Cu [Fm-3m], W impurity on the (111) surface, unreconstructed stepped (332) surface with 11.7 Å wide terraces separated by close-packed, {111}-microfaceted B steps, one W every 7.6 Å along the step direction; RPBE on rescaled PBEsol geometries (remark: not checked against measurements); E_terrace − E_step (total energies at the most stable site of each kind, positive if the step is preferred): 0.55 eV; change in step energy per unit length on moving W from the terrace to the step: -70 meV/Å; log₁₀(θ_step/θ_terrace) for the most favorable step and terrace sites in the dilute Boltzmann limit at 25 °C: 9.3; log₁₀(θ_step/θ_terrace) for the most favorable step and terrace sites in the dilute Boltzmann limit at 200 °C: 5.9; log₁₀(θ_step/θ_terrace) for the most favorable step and terrace sites in the dilute Boltzmann limit at 400 °C: 4.1